Task: estimate the optB88-vdW result for MoReS4 (space group Cm, #8).
Answer: cell volume per atom 18.2 Å^3/atom

Task: estimate the PBEsol result for a neutral Mg vacancy in B2 AuMg (space group Pm-3m) (32-atom cell).
Answer: mean radial shift ⟨Δr⟩ of the defect's first neighbours (negative if inward) -0.042 angstrom and largest host-atom relaxation distance 0.042 angstrom

Task: estimate the PBE result for Ba4Zn3CdO4Se4 (space group Pm, #6) (remark: doubtful: the cell and its end members may not have kept one structure).
Answer: E_mix (ref. BaZnOSe and BaCdOSe, both Pm) 2.990 meV atom⁻¹

Task: estimate the PBE+D3(BJ) result for a sheet of HfSSe (space group P3m1) (1 layer).
Answer: CBM depth below vacuum 5.00 eV

Task: estimate the PBE result for FeCl2 (space group P4_2/mnm, #136) (remark: not the ground state; doubtful).
Answer: D(E) averaged from about 0.2 eV below to about 0.2 eV above EF 1.183 states/eV per atom

Task: estimate the rVV10 result for α-HfNBr.
Answer: calculated Eg^dir 2.176 eV

Task: estimate the r2SCAN+rVV10 result for a two-dimensional structure of GeSb2SeTe3 (space group R3m, #160) (1-layer-thick film) (remark: doubtful).
Answer: E_vac − E_VBM 5.22 eV

Task: estimate the PBE result for a two-dimensional structure of Nb4S4TeSe3 (remark: doubtful: it includes the strain energy of another functional's geometry).
Answer: mixing energy relative to isostructural NbSSe and NbSTe sheets -0.053 meV atom⁻¹

Q: What does PET-OMAD-S+D3(BJ) (machine-learned potential) give for InSbSe3 (space group R3m, #160)?
A: The arithmetic mean of the Voigt and Reuss shear moduli is 21.38 GPa, the aggregate Young's modulus Y (VRH) is 56.07 GPa, the elastic stiffness c11 is 87.34 GPa, the elastic stiffness c12 is 39.87 GPa, the elastic stiffness c13 is 34.14 GPa and the elastic stiffness c33 is 62.19 GPa.

Task: estimate the r2SCAN+rVV10 result for PtNiSi2 (space group P4mm).
Answer: D(E) averaged from about 0.2 eV below to about 0.2 eV above EF 0.244 states/eV per atom and avg. Fermi velocity vF 5.868 10⁵ m/s

Q: What does PBE give for a two-dimensional structure of WTeSe (space group Pm, #6) (1-layer-thick film) (remark: doubtful)?
A: The CBM depth below vacuum is 4.52 eV.

Task: estimate the PBEsol result for IrCo3Ru2 (space group P-3m1).
Answer: D(E) averaged from about 0.2 eV below to about 0.2 eV above EF 1.119 states/eV per atom, spin polarisation of the electronic states near the Fermi level -32.47 % and largest atomic spin magnetic moment 1.743 μ_B